Calculated properties

Calculations on IrPS (P213) with r²SCAN yield a mean phonon frequency (Ir) of 168 cm-1, a mean phonon frequency (P) of 397 cm-1 and a mean phonon frequency (S) of 360 cm-1.